Simulation summary

With r²SCAN shifted to the HSE06 gap, we obtain for KZn2(BO3)Br2 (R32) an energy at which direct absorption first reaches 1 per micrometre of 5.43 eV, a computed blueshift of the absorption onset from the bandgap of 0.02 eV, an energy at which direct absorption first reaches 10 per micrometre of 6.14 eV, an α at 589 nm (direct transitions only) of 0.00 per μm and an ideal solar cell efficiency for a 0.5 μm thick absorber with direct absorption only of 0.0 %.